Simulation summary

With rev-vdW-DF2, we obtain for Pt(CH₂CHCH₂)(CH₂CCH₂) on Pt(111) a shortest Pt-Pt bond length at the adsorbate/surface interface of 2.63 Å, a nearest surface Pt distance from adsorbate C of 1.97 Å, a largest Pt-C bond length inside the adsorbate of 2.23 Å and a maximum C-C bond length within the adsorbate of 1.48 Å.